With mBEEF, we obtain for C2H6Cl2STe (P21) (remark: doubtful: it includes the strain energy of another functional's geometry) a ΔE_f of -0.3 eV per atom.

With GGA-PBEsol, we obtain for perovskite KMgF3 a ΔE_f of -3.3 eV per atom.

Calculations on Cu3LaAs2 (P-3m1) with GGA-PBEsol yield a ΔE_f of -0.5 eV per atom.

With r²SCAN+rVV10, we obtain for Ti2TaS6 (C2/m) a ΔE_f of -1.5 eV per atom.

With LDA, we obtain for CAsF5N2OTe2 (P21/c) (remark: doubtful: it includes the strain energy of another functional's geometry) a ΔE_f of -1.1 eV per atom.

Calculations on NaSrGeNbO6 (F-43m) with RPA@r²SCAN yield a ΔE_f of -2.6 eV per atom.

With rMS-RPBEl, we obtain for MgLaPtIn3 (Pmma) (remark: doubtful: it includes the strain energy of another functional's geometry) a ΔE_f of -0.7 eV per atom.

With PET-OMat-S (machine-learned potential), we obtain for MnFe2Ni5 (Cmmm) a ΔE_f of -0.1 eV per atom.

Calculations on MgZnGaAl2 (I4mm) with HSE (remark: doubtful: it includes the strain energy of another functional's geometry) yield a ΔE_f of 0.0 eV per atom.

Calculations on PtNi3S6 (R-3) (R-3 order with 50% unlike pairs) with SOGGA (remark: doubtful: it includes the strain energy of another functional's geometry) yield a ΔE_f of -0.4 eV per atom.

Calculations on Cd3ZnS2Se2 (P3m1) with r²SCAN yield a ΔE_f of -0.8 eV per atom.

Calculations on Sc4BAs2 (I4/mmm) with SCAN+rVV10 yield a ΔE_f of -0.9 eV per atom.

Calculations on NbMo6 (Fmmm) with HSE yield a ΔE_f of 0.0 eV per atom.

Calculations on YRhH6 (R-3m) with r²SCAN yield a ΔE_f of -0.5 eV per atom.

Calculations on Tl2PBi (I-42d) with LDA (remark: doubtful: it includes the strain energy of another functional's geometry) yield a ΔE_f of 0.2 eV per atom.

Calculations on Sc3In3HfSe8 (R-3m) with GGA-PBEsol yield a ΔE_f of -1.2 eV per atom.

Calculations on Ti2Ir2In (P4/mbm) with vdW-DF-cx (remark: doubtful: it includes the strain energy of another functional's geometry) yield a ΔE_f of -0.7 eV per atom.

Calculations on Ti6Ga2S (Fm-3m) with MACE-MPA-0 (machine-learned potential) yield a ΔE_f of -0.5 eV per atom.

With LDA, we obtain for WTiCo8Al2 (P3m1) (remark: doubtful: it includes the strain energy of another functional's geometry) a ΔE_f of -0.3 eV per atom.

Calculations on MgPbZn4Te6 (P3m1) with GGA-PBEsol yield a ΔE_f of -0.4 eV per atom.

Calculations on CuCo2Al3 (I4/mmm) with PET-OMat-S (machine-learned potential) yield a ΔE_f of -0.5 eV per atom.

With BEEF-vdW, we obtain for V2Ti3Hf2N7 (R3m) (remark: doubtful: it includes the strain energy of another functional's geometry) a ΔE_f of -1.4 eV per atom.

Calculations on TaCrPt6 (P-6m2) with GGA-PBEsol (remark: doubtful: two programs disagree under PBEsol) yield a ΔE_f of -0.5 eV per atom.

Calculations on Co5Ge3 (Cmmm) with r²SCAN (remark: doubtful: it includes the strain energy of another functional's geometry) yield a ΔE_f of 0.0 eV per atom.